Simulation summary

ωB97M-V//ωB97X-D3(BJ) run on gaseous SnBr3⁺, cation of: tin tribromide finished: 2S+1 (ground state) = 1
r2SCAN run on Cu (Fm-3m), iridium diffusion by exchange with a vacancy, on the Cu sublattice, in a pair with one Cu vacancy finished: q_Bader(Ir) at the transition state = -0.52 e, magnetic moment of Ir at the transition state = 0.0 Bohr magnetons, V_rel (saddle point) = 0.4 Å³, shortest Ir–Cu separation in the transition-state geometry = 2.41 angstrom
LAK on r²SCAN geometries run on amorphous InGaZnO4 (cooled at 270 K/ps), Zn atom (bonded to 4 O; 3.67 Å from the defect) at an O vacancy holding one H (charge +1; as H on metal; the missing O was bonded to 2 In, 1 Ga and 1 Zn; nearest metals In at 2.0 Å, Zn at 2.2 Å, In at 2.8 Å, Ga at 3.3 Å and Ga at 3.5 Å) (remark: such values missed their lab check; a learned potential made the glass; includes a lasting rearrangement of the glass) finished: ⁶⁷Zn quadrupole coupling constant (C_Q) = 18.2 MHz
LC-ωPBE-D3(BJ)/SMD//B3LYP-D4 run on aqueous cleavage of the Si-Cl bond of Si(OSiH3)(OH)2-Cl (a cluster model of SiO2 with leftover Cl) by water (helped by HF), with 3 extra explicit water molecules and 1 M etchant, via a direct route with no adduct, other than the lowest route identified (remark: this method missed its lab check) finished: free energy of activation ΔG_act (25 °C, max. rise from reactants or any prior minimum) = 55.9 kJ/mol
HSE06 run on h-BN (P6_3/mmc), point defect H_i, at the measured lattice, charge 0, spin 1/2, about C3v symmetry, nucleus: N with 3 B at 1.45 Å, 2.0 Å from the atom with the most spin (remark: this charge is never the stable one) finished: PAW-sphere p spin population of the atom = 0.057 electrons
RPBE//rev-vdW-DF2 run on reaction Ti(N(CH3)2)* + H* → Ti* + HN(CH3)2* on Si-terminated C49-TiSi2(021) (axes a < c < b) (remark: this method puts whole depositions too far uphill) finished: ΔEr (each adsorbed species calculated separately) = 0.79 eV
harmonic transition-state theory on r²SCAN+rVV10//rev-vdW-DF2 run on decomposition of adsorbed CH3NH2 to adsorbed CH2NH2 and adsorbed H on the nitrogen-terminated (10-11) face of ε-TaN (remark: the same calculation in rev-vdW-DF2 missed its lab check on barriers) finished: log10 of the rate constant of the forward reaction in s⁻¹ at 200 °C = 3.6, log10 of the rate constant of the forward reaction in s⁻¹ at 300 °C = 5.2, log10 of the rate constant of the forward reaction in s⁻¹ at 400 °C = 6.3, log₁₀(k_−1/s⁻¹), reverse step, per site with θ = 1 for each reacting adsorbate, T = 300 °C = -1.7, log10 of the reaction probability per gas-surface collision at 300 °C = 0.0
PBEsol run on wurtzite GaN with La on 8.33% of the cation sites, (0001) film at +1% biaxial strain, one quasi-random Ga44La4N48 cell (remark: not checked against measurements) finished: static dielectric constant perpendicular to c at fixed strain = 12.09, low-frequency dielectric constant for E ∥ c, clamped cell = 13.40
harmonic transition-state theory on rev-vdW-DF2 run on CHOH(ads) → HCO(ads) + H(ads) on the Ir(111) surface (remark: this method missed its lab check on barriers) finished: log10 of the rate constant of the forward reaction in s⁻¹ at 200 °C = 10.2, log10 of the rate constant of the forward reaction in s⁻¹ at 300 °C = 10.6, log10 of the rate constant of the forward reaction in s⁻¹ at 400 °C = 11.0, log₁₀(k_−1/s⁻¹), reverse step, per site with θ = 1 for each reacting adsorbate, T = 300 °C = 7.6
r²SCAN molecular dynamics run on HF-modified Si(100) (3.4 HF nm⁻² added to the bare p(2×2) buckled-dimer surface), recoil ejection of SiF from the surface, recoil: 8.667 eV to whole SiF, direction: outward normal, Si-Si bonds to surface: 3, depth of group's Si below highest atom: 1.51 Å, cell: 1.18 nm², temperature: 0 K, one trajectory finished: net restoring force F acting on the recoiling SiF at 8.8 fs = 3.46 eV/Å, net restoring force F acting on the recoiling SiF at 19.3 fs = 4.62 eV/Å, net restoring force F acting on the recoiling SiF at 29.8 fs = 2.79 eV/Å, net restoring force F acting on the recoiling SiF at 44.8 fs = 1.27 eV/Å, net restoring force F acting on the recoiling SiF at 61.3 fs = 1.13 eV/Å, net restoring force F acting on the recoiling SiF at 79.3 fs = 1.06 eV/Å
ωB97M-V/C-PCM//B3LYP-D4 run on the aqueous cleavage of the Hf-O bond of Hf(OH)3-OSi(OH)3 (a cluster model of a silicate of Hf) by water, 3 further explicit waters, in pure water, hydrolysis (remark: this method missed its lab check; the metal has fewer neighbors than in many solids, so may react far more easily than its film; the metal may hold too few waters; ωB97M-V's barriers on metals are below measured ones; forms with a further bridge, which can be much lower, were left out) finished: free energy of activation ΔG_act (25 °C, max. rise from reactants or any prior minimum) = 65.2 kJ/mol, log10 of the reaction rate per bond in 1/s from the Eyring equation for pure water at 25 °C = 1.4
rev-vdW-DF2 run on CH2CHC adsorbed on Si-terminated ZrSi2(021) (axes c < a < b) finished: smallest bond length between C of the adsorbate and Si of the surface = 1.87 angstrom, smallest bond length between C of the adsorbate and Zr of the surface = 2.34 angstrom, r_max(C–C), adsorbate-internal bonds = 1.50 angstrom, d(C–H) in the adsorbate = 1.10 angstrom
transition-state theory on optB88-vdW//r²SCAN+rVV10 run on TiC(100) (clean surface), HfCl4 adsorbed, lateral cell area: 1.21 nm² (remark: not checked against measurements) finished: activation energy of non-dissociative desorption at 250 °C (Arrhenius) = 2.57 eV, log10 of the molecular desorption rate constant in s⁻¹ at 150 °C = -12.3, log10 of the molecular desorption rate constant in s⁻¹ at 250 °C = -6.4, log10 of the molecular desorption rate constant in s⁻¹ at 350 °C = -2.5, log10 of the molecular desorption rate constant in s⁻¹ at 450 °C = 0.4
r²SCAN on r²SCAN+rVV10 geometries run on α-cristobalite SiO2 (101) with silanol number αOH = 4.9 nm⁻² (single silanols), C atom (in C9H22N3, which has no bond to the surface; bonded to H, N and 2 C; one of 2 alike) of reacted N,N'-diisopropyl-N'',N''-dimethylguanidine (turned into C9H22N3 (with H from the slab, with no bond to the surface)), surface coverage 0.61 nm⁻² (remark: other products may be lower) finished: net Bader charge of the carbon atom in the ground state = 0.40 e, Q_Bader of C (final state, incl. core-hole charge) = -0.72 e, increase in the adsorbate's Bader electron population with the core hole (an overestimate of the charge transfer) = 0.07, range of initial-state C 1s core-level shifts among like atoms (max − min) = 0.24 eV
ωB97M-V//ωB97X-D3(BJ) run on gas-phase ion-pair formation e⁻ + RhCp(py) → Rh(py)⁺ (rearranged) + Cp⁻ + e⁻, py: pyridine (remark: not checked against measurements) finished: thermochemical threshold Eth(0 K) = 7.91 eV
scalar-relativistic MP2 run on free pair of neutral gallium and bromine atoms, lowest-energy electronic solution found, vs. two non-interacting atoms (remark: not checked against measurements) finished: potential energy of interaction with the atoms 0.8 Å apart = 314.8 eV, potential energy of interaction with the atoms 0.9 Å apart = 187.0 eV, potential energy of interaction with the atoms 1 Å apart = 115.8 eV, potential energy of interaction with the atoms 1.1 Å apart = 73.56 eV, potential energy of interaction with the atoms 1.2 Å apart = 47.00 eV, potential energy of interaction with the atoms 1.3 Å apart = 29.59 eV
r2SCAN run on HfZrO4 (Pc), F on O's site next to a vacancy of O, polar orthorhombic phase, Hf and Zr in alternate (001) planes, charge +1, on the O site with 2 Hf at 2.12 to 2.24 Å and 2 Zr at 2.15 to 2.26 Å and the O site with 2 Hf at 2.04 to 2.13 Å and 1 Zr at 2.17 Å finished: O Bader charge (mean of 2 atoms, 3.1 Å from defect centre) = -1.33 e, Bader partial charge q on one hafnium atom lying 3.1 Å from the defect center = 2.48 e, Bader partial charge q on one oxygen atom lying 3.4 Å from the defect center = -1.35 e, Bader partial charge q on one zirconium atom lying 3.6 Å from the defect center = 2.11 e, Bader partial charge q on one oxygen atom lying 3.7 Å from the defect center = -1.36 e, Bader partial charge q on one zirconium atom lying 3.9 Å from the defect center = 2.67 e
r2SCAN run on amorphous indium gallium zinc oxide with an atomic ratio of In:Ga:Zn = 2:1:1, In atom (bonded to 6 O; 3.84 Å from the defect) at an O vacancy (charge 0; the missing O was bonded to 2 In and 2 Zn; nearest metals Zn at 1.6 Å, In at 1.9 Å, In at 2.2 Å, Zn at 2.4 Å and In at 3.5 Å) (remark: such values missed their lab check, which had only other elements; a learned potential made the glass) finished: QCC C_Q for In-115 = -104 MHz, quadrupole asymmetry parameter η = 0.68
HSE06+D3(BJ)//r²SCAN+rVV10 run on Co_4 cluster on 1L-MoSe2, most favorable adsorption geometry found, cluster unreacted with the surface (remark: the same calculation in r2SCAN+rVV10 missed its lab check; rests on an intact structure that is metastable against reacting with the surface) finished: binding energy per atom relative to isolated adatoms (positive = bound) = 0.65 eV, energy released per atom on forming the adsorbed cluster from free gas-phase atoms (positive if exothermic) = 1.86 eV, E_2 + E_2 − EN (adsorbed clusters, N the total number of atoms) = 1.58 eV
harmonic transition-state theory on optB88-vdW//rev-vdW-DF2 run on formation of SiH3SiH2SiH2* and HCl* from Si3H8* and Cl* on Ni-terminated δ-Ni2Si(100), axes chosen so that b < a < c (remark: the same calculation in rev-vdW-DF2 missed its lab check on barriers; an adsorbate has partly split; only an estimate, as no saddle converged) finished: log10(kf/s⁻¹) at 200 °C, per site at unit coverages = 0.0, log10(kf/s⁻¹) at 300 °C, per site at unit coverages = 2.3, log10(kf/s⁻¹) at 400 °C, per site at unit coverages = 3.9, log₁₀(k_−1/s⁻¹), reverse step, per site with θ = 1 for each reacting adsorbate, T = 300 °C = 6.3
optB88-vdW//r²SCAN+rVV10 run on bare Ru(0001), reaction RuO4 → RuO3* + O* at a full inhibitor layer of hexafluoroacetylacetone (enol) (bound by Hhfac → C5HO2F6* + ½ H2; 2.5 per nm²), less one molecule per cell,, 1.57 nm² cell (remark: not checked against measurements; the inhibitors move aside, over an unknown barrier) finished: reaction energy before product desorption, relative to the separated reactants = -4.45 eV
r²SCAN+rVV10 run on anatase-phase TiO2, (112) epilayer with +0.5% biaxial strain, sp. gr. C2/c (remark: not checked against measurements) finished: proportion of the valence band edge derived from oxygen states = 0.98, fraction of Ti character at the bottom of the conduction band = 0.98
rev-vdW-DF2 run on bare W(110), ordered monolayer of the alcohol C12H26O (R-OH → RO* + ½ H2, R = dodecyl) (remark: not checked against measurements; a small difference, which magnifies errors) finished: reaction energy ΔEr per molecule inserted into the monolayer (from 3.54 to 4.04 molecules/nm², negative if downhill) = -2.2 eV, reaction energy ΔEr per molecule inserted into the monolayer (from 4.04 to 4.72 molecules/nm², negative if downhill) = -2.2 eV
a mean-field microkinetic model on r²SCAN+rVV10//rev-vdW-DF2 (worse than guessing on published processes) run on Mo thermal ALD on Mo(110) with MoCl4 as the precursor and CH3CH2OH as the co-reactant, doses: 10 Pa for 2 s then 100 Pa for 10 s, with 5 s purges (remark: this model missed its lab check; no growth of Mo; that may be false, as this functional puts deposition too far uphill) finished: net per-cycle Mo growth at 100 °C = 0.00 atoms/nm², net per-cycle Mo growth at 300 °C = 0.00 atoms/nm²
ωB97M-V//ωB97X-D3(BJ) run on the gas-phase dissociative ionization e⁻ + NbH3 → NbH2 + H⁺ + 2 e⁻ (remark: not checked against measurements; a structure keeps a stray imaginary mode) finished: thermochemical threshold Eth(0 K) = 16.23 eV
harmonic transition-state theory on RPBE//rev-vdW-DF2 run on the reaction SiI3OH* → SiI2OH* + I* on Si-terminated hexagonal MoSi2(10-11) (remark: the surface itself rearranges) finished: log₁₀(k_−1/s⁻¹), reverse step, per site with θ = 1 for each reacting adsorbate, T = 300 °C = -2.8
transition-state theory on r²SCAN+rVV10 run on single Rh adatom on clean InAs(110) (remark: this method missed its lab check on barriers; the adatom is metastable, as it's lower once it enters or rearranges the surface; it lies within the top layers, so is no ordinary adatom) finished: single-path hopping rate in the second most favorable direction at 25 °C = 1.2e-14 s⁻¹, single-path hopping rate in the second most favorable direction at 100 °C = 2.1e-09 s⁻¹, single-path hopping rate in the second most favorable direction at 250 °C = 0.0021 s⁻¹, single-path hopping rate in the second most favorable direction at 400 °C = 4.3 s⁻¹
rev-vdW-DF2 run on SiC(CH3)(NCH3)2* on Co(0001) (remark: some starts fell apart, so it may be short-lived) finished: smallest bond length between N of the adsorbate and Co of the surface = 1.97 angstrom, smallest bond length between Si of the adsorbate and Co of the surface = 2.20 angstrom, d_max(C-N) within the adsorbate = 1.47 angstrom, adsorbate C–C bond length = 1.51 angstrom, d(C–Si) in the adsorbate = 2.10 angstrom
CCSD(T)//ωB97X-D3(BJ) run on gas-phase dissociative electron attachment e⁻ + B(iPr)Cl2 → BCl2⁻ + iPr (remark: not checked against measurements) finished: thermochemical threshold Eth(0 K) = 2.81 eV
RPBE run on Nb (Im-3m), Mo migration by the vacancy mechanism, path: the lowest for long-range travel, on Nb's site, paired with a vacancy of Nb (remark: a rival form or path lies close; an unconfirmed saddle; the same calculation in PBEsol missed its lab check) finished: lowest principal value of the elastic dipole difference, saddle point minus orientation-averaged ground state (positive = expansive) = -3.3 eV, second-largest eigenvalue of the migration dipole tensor P_sad − ⟨Pgs⟩, ground state averaged over its orientations, positive sign for dilation = 2.4 eV, largest eigenvalue of ΔPij = Pij(saddle) − ⟨Pij(ground state)⟩ averaged over orientations (positive for lattice expansion) = 2.4 eV
RPBE//r²SCAN+rVV10 run on Ge(100)-(2×1), with one H on each dimer atom, etch step (*Ge)2GeF2 + HCl(g) → (*Ge)GeClF2 + *GeH (HCl breaking the Ge-Ge back bond; once the site has reacted with 1 HF), 1.28 nm² cell (remark: not checked against measurements) finished: binding energy of the reactant to the surface (negative if bound) = -0.03 eV, product energy relative to the separated reactants = 0.30 eV
r²SCAN molecular dynamics run on GaAs (F-43m), As primary knock-on atom (PKA), struck atom bonded to 4 Ga, 144 atoms per cell, 0 K, momentum transfer along [0.32 -0.48 1], 26° off the direction to a bonded atom, Ga lying 2.2 Å downrange at a lateral offset of 1.1 Å (remark: not checked against measurements) finished: stored energy E_stored of the relaxed displacement damage from a primary knock-on atom of 17.2 eV = 5.30 eV